| Formula | Case | Theory | Remark | Result |
|---|---|---|---|---|
| aqueous cleavage of the Si-H bond of Si(OSiH3)3-H (a cluster model of silicon's native oxide) by HF with acetic acid | 3 further explicit waters, etchant at 1 mol/L, its parts already together, associative path | ωB97M-V/SMD//B3LYP-D4 | this method missed its lab check | electronic energy of the reactant complex relative to the separated reactants -32.3 kJ/mol |
| Ge–Si bond oxidation in Ge(OH)3-SiH3 (SiGe cluster model) by aqueous H2SO5 | 3 further explicit waters, etchant at 1 mol/L, its parts already together, multistep oxidation | ωB97M-V/SMD//B3LYP-D4 | this method missed its lab check | electronic energy of the reactant complex relative to the separated reactants -54.8 kJ/mol; electronic energy of the first transition state relative to the separated reactants (Si-O forms, Ge-Si breaks and 2 H transfers) 7.3 kJ/mol; electronic energy of the intermediate relative to the separated reactants (with the bond broken and nothing in its place) -92.6 kJ/mol; electronic energy of the second transition state relative to the separated reactants (Ge-O forms, O-O breaks and 2 H transfers) -15.5 kJ/mol; electronic energy of the product complex relative to the separated reactants -505.8 kJ/mol |
| Si-Si bond of SiH-Si at a corner of an H-terminated ten-atom silicon cluster (a (111) surface model), oxidized by H2O2 in the presence of NH3 in water | 3 further explicit waters, etchant at 1 mol/L, its parts already together, multistep oxidation | ωB97M-V/SMD//B3LYP-D4 | this method missed its lab check | electronic energy of the reactant complex relative to the separated reactants -27.5 kJ/mol; electronic energy of the first transition state relative to the separated reactants (Si-O forms) 0.5 kJ/mol; electronic energy of the intermediate relative to the separated reactants (with the bond whole) -15.3 kJ/mol; electronic energy of the second transition state relative to the separated reactants (Si-O forms, Si-Si breaks and O-O breaks) 13.9 kJ/mol; electronic energy of the product complex relative to the separated reactants -500.2 kJ/mol |
| Sn–O bond-breaking reaction of HCl with the Sn(CH3)(OH)2-OSn(OH)2CH3 cluster (Sn-oxo photoresist model) in water | 3 further explicit waters, etchant at 1 mol/L, its parts already together, a path on which the metal first binds the new group | ωB97M-V/SMD//B3LYP-D4 | this method missed its lab check; includes the metal's uptake of water; the metal may hold too few waters; forms with a further bridge, which can be much lower, were left out | electronic energy of the reactant complex relative to the separated reactants -111.9 kJ/mol; electronic energy of the first transition state relative to the separated reactants (Sn-Cl forms) -106.0 kJ/mol |
| the aqueous oxidation of the Si-H bond of Si(OSiH3)2(SiH3)-H (a cluster model of silicon's native oxide) by H2O2 with HF | 3 further explicit waters, etchant at 1 mol/L, its parts already together, multistep oxidation | ωB97M-V/SMD//B3LYP-D4 | this method missed its lab check | electronic energy of the reactant complex relative to the separated reactants -24.2 kJ/mol; electronic energy of the first transition state relative to the separated reactants (Si-O forms and H transfer) 13.8 kJ/mol; electronic energy of the intermediate relative to the separated reactants (adduct) 11.0 kJ/mol; electronic energy of the second transition state relative to the separated reactants (H-O forms, Si-H breaks, O-O breaks and H transfer) 74.4 kJ/mol; electronic energy of the product complex relative to the separated reactants -496.3 kJ/mol |
| water-induced Si–Si bond scission in the Si(SiH3)(OH)2-SiH3 cluster model of silicon in aqueous solution | 2 further explicit waters, in pure water, direct path with no adduct | ωB97M-V/SMD//B3LYP-D4 | this method missed its lab check | electronic energy of the reactant complex relative to the separated reactants -42.9 kJ/mol; electronic energy of the first transition state relative to the separated reactants (Si-O forms and Si-Si breaks) 55.3 kJ/mol; electronic energy of the intermediate relative to the separated reactants (with the bond broken and a new group on the center) 49.6 kJ/mol; electronic energy of the second transition state relative to the separated reactants (H transfer) 58.2 kJ/mol; electronic energy of the product complex relative to the separated reactants -144.7 kJ/mol |
| the aqueous oxidation of the Si-B bond of SiH2(OH)-BH3⁻ (a cluster model of boron-doped silicon) by H2SO5 | 3 further explicit waters, etchant at 1 mol/L, its parts already together, multistep oxidation | ωB97M-V/SMD//B3LYP-D4 | this method missed its lab check | electronic energy of the reactant complex relative to the separated reactants -45.6 kJ/mol; electronic energy of the first transition state relative to the separated reactants (H transfer) 22.3 kJ/mol; electronic energy of the first intermediate relative to the separated reactants (with the bond whole) -73.5 kJ/mol; electronic energy of the second transition state relative to the separated reactants (Si-O forms and H transfer) -53.8 kJ/mol; electronic energy of the second intermediate relative to the separated reactants (adduct) -66.9 kJ/mol; electronic energy of the third transition state relative to the separated reactants (H transfer) -62.4 kJ/mol |
| reaction of the F⁻ anion with AlCl2(H2O)–NHAl(OH)2(H2O) (model compound for AlN) that cleaves the Al–N linkage in water | 3 further explicit waters, etchant at 1 mol/L, a path on which the metal first binds the new group | ωB97M-V/SMD//B3LYP-D4 | this method missed its lab check; includes the metal's uptake of water; the metal may hold too few waters; forms with a further bridge, which can be much lower, were left out | electronic energy of the reactant complex relative to the separated reactants -114.4 kJ/mol; electronic energy of the first transition state relative to the separated reactants (Al-F forms and 2 H transfers) -62.7 kJ/mol; electronic energy of the intermediate relative to the separated reactants (with the bond whole and a new group other than water on the metal) -140.4 kJ/mol; electronic energy of the second transition state relative to the separated reactants (Al-N breaks) -67.8 kJ/mol; electronic energy of the product complex relative to the separated reactants -153.2 kJ/mol |
| splitting of the Si–Si linkage in SiH(OH)2-SiH3 (a molecular model of silicon) by the combined action of HF and H3O⁺ in water | 3 further explicit waters, etchant at 1 mol/L, its parts already together, associative path | ωB97M-V/SMD//B3LYP-D4 | this method missed its lab check | electronic energy of the reactant complex relative to the separated reactants -43.0 kJ/mol; electronic energy of the first transition state relative to the separated reactants (Si-F forms and 2 H transfers) -3.3 kJ/mol; electronic energy of the first intermediate relative to the separated reactants (adduct) -18.5 kJ/mol; electronic energy of the second transition state relative to the separated reactants (Si-Si breaks) 24.5 kJ/mol; electronic energy of the second intermediate relative to the separated reactants (with the bond broken and a new group on the center) 10.2 kJ/mol; electronic energy of the third transition state relative to the separated reactants (3 H transfers) 24.9 kJ/mol |
| H3O⁺-mediated Si–O bond hydrolysis in Si(OSiH3)F2–OSiH3 (SiO2 cluster model) in aqueous solution | 4 further explicit waters, etchant at 1 mol/L, associative path | ωB97M-V/SMD//B3LYP-D4 | this method missed its lab check; probably too high, as the hydronium must stay beside the bond | electronic energy of the reactant complex relative to the separated reactants -31.8 kJ/mol; electronic energy of the first transition state relative to the separated reactants (Si-O forms) -9.3 kJ/mol; electronic energy of the first intermediate relative to the separated reactants (adduct) -25.2 kJ/mol; electronic energy of the second transition state relative to the separated reactants (2 H transfers) 8.3 kJ/mol; electronic energy of the second intermediate relative to the separated reactants (adduct) -14.5 kJ/mol; electronic energy of the third transition state relative to the separated reactants (Si-O breaks) -4.1 kJ/mol |
| aqueous oxidation of the Si-As bond of SiH2(OH)-AsH2 (a cluster model of arsenic-doped silicon) by H2O2 with HCl | 3 further explicit waters, etchant at 1 mol/L, its parts already together, multistep oxidation | ωB97M-V/SMD//B3LYP-D4 | this method missed its lab check | electronic energy of the reactant complex relative to the separated reactants -36.0 kJ/mol; electronic energy of the first intermediate relative to the separated reactants (adduct) -5.2 kJ/mol; electronic energy of the second transition state relative to the separated reactants (H transfer) -0.1 kJ/mol; electronic energy of the second intermediate relative to the separated reactants (adduct) -9.5 kJ/mol; electronic energy of the third transition state relative to the separated reactants (As-O forms, Si-As breaks, O-O breaks and H transfer) 37.7 kJ/mol; electronic energy of the product complex relative to the separated reactants -437.1 kJ/mol |
| wet-etch step in which aqueous OH⁻ with N(CH3)4⁺ cleaves the Ge-Ge bond of Ge(GeH3)3-GeH3 (cluster model of Ge) | 3 further explicit waters, etchant at 1 mol/L, its parts already together, direct path with no adduct | ωB97M-V/SMD//B3LYP-D4 | this method missed its lab check | electronic energy of the reactant complex relative to the separated reactants -33.5 kJ/mol; electronic energy of the intermediate relative to the separated reactants (with the bond broken and a new group on the center) 19.9 kJ/mol; electronic energy of the second transition state relative to the separated reactants (H transfer) 57.8 kJ/mol; electronic energy of the product complex relative to the separated reactants -8.9 kJ/mol |
| aqueous oxidation of the Si-H bond of Si-H on the dimer of a nine-atom cage cut from Si(100) and capped with H (a cluster model of silicon) by ClO⁻ | 3 further explicit waters, etchant at 1 mol/L, multistep oxidation | ωB97M-V/SMD//B3LYP-D4 | this method missed its lab check | electronic energy of the reactant complex relative to the separated reactants -26.5 kJ/mol; electronic energy of the first transition state relative to the separated reactants (Si-O forms) -20.1 kJ/mol; electronic energy of the intermediate relative to the separated reactants (adduct) -19.6 kJ/mol; electronic energy of the second transition state relative to the separated reactants (H-O forms, Si-H breaks and O-Cl breaks) 28.0 kJ/mol; electronic energy of the product complex relative to the separated reactants -438.4 kJ/mol |
| oxidation of the Si-Si bond in the silicon cluster model SiH2(SiH3)-SiH3 by H2O2 in aqueous solution | 4 further explicit waters, etchant at 1 mol/L, multistep oxidation | ωB97M-V/SMD//B3LYP-D4 | this method missed its lab check | electronic energy of the reactant complex relative to the separated reactants -19.2 kJ/mol; electronic energy of the first transition state relative to the separated reactants (Si-O forms and 2 H transfers) 52.5 kJ/mol; electronic energy of the intermediate relative to the separated reactants (with the bond whole) 44.3 kJ/mol; electronic energy of the second transition state relative to the separated reactants (Si-O forms, Si-Si breaks and O-O breaks) 67.0 kJ/mol; electronic energy of the product complex relative to the separated reactants -517.6 kJ/mol |
| H3O⁺-mediated Hf–O bond hydrolysis in Hf(OH)F2–OHf(OH)3 (HfO2 cluster model) in aqueous solution | 3 further explicit waters, etchant at 1 mol/L, hydrolysis | ωB97M-V/SMD//B3LYP-D4 | this method missed its lab check; includes the metal's uptake of water; the metal may hold too few waters; forms with a further bridge, which can be much lower, were left out | electronic energy of the reactant complex relative to the separated reactants -219.8 kJ/mol; electronic energy of the transition state relative to the separated reactants (Hf-O breaks) -149.6 kJ/mol; electronic energy of the product complex relative to the separated reactants -170.0 kJ/mol |
| aqueous Ta-O scission with H2PO4⁻ as the etching species (TaO(OH)2-OTaO(OH)2 cluster for Ta2O5) | 3 further explicit waters, etchant at 1 mol/L, a path on which the metal first binds the new group | ωB97M-V/SMD//B3LYP-D4 | this method missed its lab check; includes the metal's uptake of water; the metal may hold too few waters; forms with a further bridge, which can be much lower, were left out | electronic energy of the reactant complex relative to the separated reactants -153.0 kJ/mol; electronic energy of the first transition state relative to the separated reactants (Ta-O forms) -140.7 kJ/mol; electronic energy of the first intermediate relative to the separated reactants (with the bond whole and a new group other than water on the metal) -194.5 kJ/mol; electronic energy of the second transition state relative to the separated reactants (H transfer) -168.2 kJ/mol; electronic energy of the second intermediate relative to the separated reactants (with the bond whole and a new group other than water on the metal) -182.3 kJ/mol |
| the aqueous oxidation of the Si-H bond of Si(GeH3)3-H (a cluster model of SiGe) by peracetic acid with HF | 3 further explicit waters, etchant at 1 mol/L, its parts already together, one-step oxidation | ωB97M-V/SMD//B3LYP-D4 | this method missed its lab check | electronic energy of the reactant complex relative to the separated reactants -35.6 kJ/mol; electronic energy of the transition state relative to the separated reactants (Si-O forms, H-O forms, Si-H breaks, O-O breaks and 4 H transfers) 90.5 kJ/mol; electronic energy of the product complex relative to the separated reactants -441.3 kJ/mol |
| breaking of the Si-N bond in a cluster model of SiCN, SiF3-NHCH3, by HF with H3O⁺ participation in the aqueous phase | 3 further explicit waters, etchant at 1 mol/L, its parts already together, associative path | ωB97M-V/SMD//B3LYP-D4 | this method missed its lab check | electronic energy of the reactant complex relative to the separated reactants -31.7 kJ/mol; electronic energy of the first intermediate relative to the separated reactants (adduct) -101.5 kJ/mol; electronic energy of the second intermediate relative to the separated reactants (adduct) -161.0 kJ/mol; electronic energy of the third transition state relative to the separated reactants (Si-N breaks and H transfer) -81.9 kJ/mol; electronic energy of the product complex relative to the separated reactants -193.0 kJ/mol |
| breaking of the Ti-O bond in a cluster model of TiO2, Ti(OH)2F-OTi(OH)3, by HF with H3O⁺ participation in the aqueous phase | 3 further explicit waters, etchant at 1 mol/L, its parts already together, a path on which the metal first binds the new group | ωB97M-V/SMD//B3LYP-D4 | this method missed its lab check; includes the metal's uptake of water; the metal may hold too few waters; forms with a further bridge, which can be much lower, were left out | electronic energy of the reactant complex relative to the separated reactants -139.8 kJ/mol; electronic energy of the first transition state relative to the separated reactants (Ti-F forms and H transfer) -101.7 kJ/mol; electronic energy of the intermediate relative to the separated reactants (with the bond whole and a new group other than water on the metal) -178.9 kJ/mol; electronic energy of the second transition state relative to the separated reactants (Ti-O breaks) -136.5 kJ/mol; electronic energy of the product complex relative to the separated reactants -139.8 kJ/mol |
| Si-H bond oxidation by H2O2 together with HCl in water, with the SiH2(SiH3)-H cluster representing silicon | 3 further explicit waters, etchant at 1 mol/L, its parts already together, one-step oxidation | ωB97M-V/SMD//B3LYP-D4 | this method missed its lab check | electronic energy of the reactant complex relative to the separated reactants -17.9 kJ/mol; electronic energy of the product complex relative to the separated reactants -458.3 kJ/mol |
| the aqueous cleavage of the W-O bond of WO2(OH)-OWO2OH (a cluster model of WO3) by HF with H3O⁺ | 3 further explicit waters, etchant at 1 mol/L, its parts already together, a path on which the metal first binds the new group | ωB97M-V/SMD//B3LYP-D4 | this method missed its lab check; includes the metal's uptake of water; the metal may hold too few waters; forms with a further bridge, which can be much lower, were left out | electronic energy of the reactant complex relative to the separated reactants -110.2 kJ/mol; electronic energy of the first transition state relative to the separated reactants (W-F forms and H transfer) -79.9 kJ/mol; electronic energy of the intermediate relative to the separated reactants (with the bond whole and a new group other than water on the metal) -154.6 kJ/mol |
| the aqueous oxidation of the Si-H bond of SiH(CH3)2-H (a cluster model of hydrogen-rich SiC or SiCO) by H2O2 | 3 further explicit waters, etchant at 1 mol/L, one-step oxidation | ωB97M-V/SMD//B3LYP-D4 | this method missed its lab check | electronic energy of the reactant complex relative to the separated reactants -17.6 kJ/mol; electronic energy of the transition state relative to the separated reactants (Si-O forms, H-O forms, Si-H breaks and O-O breaks) 103.7 kJ/mol; electronic energy of the product complex relative to the separated reactants -467.4 kJ/mol |
| Si4O6 cage with one Si(OH)-O corner and H on the rest + H3PO4 (aq), Si-O bond cleavage (model of SiO2) | 3 further explicit waters, etchant at 1 mol/L, associative path | ωB97M-V/SMD//B3LYP-D4 | this method missed its lab check | electronic energy of the reactant complex relative to the separated reactants -46.7 kJ/mol; electronic energy of the first transition state relative to the separated reactants (Si-O forms) -32.1 kJ/mol; electronic energy of the intermediate relative to the separated reactants (adduct) -37.5 kJ/mol; electronic energy of the second transition state relative to the separated reactants (Si-O breaks and H transfer) -8.1 kJ/mol; electronic energy of the product complex relative to the separated reactants -110.0 kJ/mol |
| reaction of the F⁻ anion with Al(OH)F(H2O)–NHAl(OH)2(H2O) (model compound for AlN) that cleaves the Al–N linkage in water | 3 further explicit waters, etchant at 1 mol/L, a path on which the metal first binds the new group | ωB97M-V/SMD//B3LYP-D4 | this method missed its lab check; includes the metal's uptake of water; the metal may hold too few waters; forms with a further bridge, which can be much lower, were left out | electronic energy of the reactant complex relative to the separated reactants -79.6 kJ/mol; electronic energy of the first transition state relative to the separated reactants (Al-F forms and H transfer) -70.4 kJ/mol; electronic energy of the intermediate relative to the separated reactants (with the bond whole and a new group other than water on the metal) -124.7 kJ/mol; electronic energy of the second transition state relative to the separated reactants (Al-N breaks) -69.5 kJ/mol; electronic energy of the product complex relative to the separated reactants -156.5 kJ/mol |
| NH3-assisted hydrolysis of the Si-H bond in SiH(GeH3)2-H, a SiGe cluster model, in water | 3 further explicit waters, etchant at 1 mol/L, associative path | ωB97M-V/SMD//B3LYP-D4 | this method missed its lab check | electronic energy of the reactant complex relative to the separated reactants -26.8 kJ/mol; electronic energy of the first transition state relative to the separated reactants (Si-O forms and H transfer) 18.9 kJ/mol; electronic energy of the first intermediate relative to the separated reactants (adduct) 0.6 kJ/mol; electronic energy of the second intermediate relative to the separated reactants (with the bond broken and a new group on the center) 44.5 kJ/mol; electronic energy of the third transition state relative to the separated reactants (H transfer) 50.1 kJ/mol; electronic energy of the product complex relative to the separated reactants -58.1 kJ/mol |
| the aqueous cleavage of the Si-O bond of Si(CH3)(OH)2-OSiH3 (a cluster model of a low-k organosilicate) by HF2⁻ | no further explicit waters, etchant at 1 mol/L, associative path | ωB97M-V/SMD//B3LYP-D4 | this method missed its lab check; with so few waters the separated reactants lie too high, so the etchant seems too reactive | electronic energy of the reactant complex relative to the separated reactants -46.9 kJ/mol; electronic energy of the first transition state relative to the separated reactants (Si-F forms) -9.8 kJ/mol; electronic energy of the intermediate relative to the separated reactants (adduct) -22.7 kJ/mol; electronic energy of the second transition state relative to the separated reactants (Si-O breaks) -9.4 kJ/mol; electronic energy of the product complex relative to the separated reactants -47.3 kJ/mol |
| the aqueous cleavage of the Ge-O bond of Ge(OH)3-OGe(OH)3 (a cluster model of GeO2) by OH⁻ | 1 further explicit water, etchant at 1 mol/L, associative path | ωB97M-V/SMD//B3LYP-D4 | this method missed its lab check; with so few waters the separated reactants lie too high, so the etchant seems too reactive | electronic energy of the reactant complex relative to the separated reactants -110.6 kJ/mol; electronic energy of the first transition state relative to the separated reactants (Ge-O forms and H transfer) -89.0 kJ/mol; electronic energy of the intermediate relative to the separated reactants (adduct) -129.3 kJ/mol; electronic energy of the second transition state relative to the separated reactants (Ge-O breaks) -85.9 kJ/mol; electronic energy of the product complex relative to the separated reactants -125.0 kJ/mol |
| aqueous Ta-O scission with OH⁻ as the etching species (TaO(OH)2-OTaO(OH)2 cluster for Ta2O5) | no further explicit waters, etchant at 1 mol/L, hydrolysis | ωB97M-V/SMD//B3LYP-D4 | this method missed its lab check; includes the metal's uptake of water; the metal may hold too few waters; with so few waters the separated reactants lie too high, so the etchant seems too reactive; forms with a further bridge, which can be much lower, were left out | electronic energy of the reactant complex relative to the separated reactants -167.1 kJ/mol; electronic energy of the transition state relative to the separated reactants (Ta-O breaks) -109.6 kJ/mol; electronic energy of the product complex relative to the separated reactants -105.3 kJ/mol |
| aqueous Si–Si oxidation with ClO⁻ as the oxidant at the SiF2-Si edge unit of a Si(100) cluster model (ten-atom Si cage, dangling bonds saturated with hydrogen) | 3 further explicit waters, etchant at 1 mol/L, one-step oxidation | ωB97M-V/SMD//B3LYP-D4 | this method missed its lab check | electronic energy of the reactant complex relative to the separated reactants -43.2 kJ/mol; electronic energy of the transition state relative to the separated reactants (2 Si-O bonds form, Si-Si breaks and O-Cl breaks) -34.3 kJ/mol; electronic energy of the product complex relative to the separated reactants -555.7 kJ/mol |
| HF-induced Si–O bond scission in Si(CH3)(OH)2–OSiH3 (low-k OSG cluster model) in water | 6 further explicit waters, etchant at 1 mol/L, associative path | ωB97M-V/SMD//B3LYP-D4 | this method missed its lab check | electronic energy of the reactant complex relative to the separated reactants -51.4 kJ/mol; electronic energy of the first transition state relative to the separated reactants (Si-F forms) -11.2 kJ/mol; electronic energy of the intermediate relative to the separated reactants (adduct) -27.5 kJ/mol; electronic energy of the second transition state relative to the separated reactants (Si-O breaks and H transfer) -19.5 kJ/mol; electronic energy of the product complex relative to the separated reactants -62.1 kJ/mol |
| the aqueous cleavage of the Si-Cl bond of Si(SiH3)3-Cl (a cluster model of silicon after a halogen's etch) by water | 2 further explicit waters, in pure water, associative path | ωB97M-V/SMD//B3LYP-D4 | this method missed its lab check | electronic energy of the reactant complex relative to the separated reactants -28.3 kJ/mol; electronic energy of the intermediate relative to the separated reactants (adduct) -37.4 kJ/mol; electronic energy of the second transition state relative to the separated reactants (Si-Cl breaks and H transfer) -23.2 kJ/mol; electronic energy of the product complex relative to the separated reactants -30.2 kJ/mol |
| the aqueous cleavage of the In-As bond of In(OH)2(H2O)-AsH2 (a cluster model of InAs) by water | 1 further explicit water, in pure water, hydrolysis | ωB97M-V/SMD//B3LYP-D4 | this method missed its lab check; includes the metal's uptake of water; the metal may hold too few waters | electronic energy of the reactant complex relative to the separated reactants -54.0 kJ/mol; electronic energy of the first transition state relative to the separated reactants (3 H transfers) 71.2 kJ/mol; electronic energy of the intermediate relative to the separated reactants (with the bond whole and no new group other than water on the metal) 9.5 kJ/mol; electronic energy of the second transition state relative to the separated reactants (In-As breaks) 26.2 kJ/mol |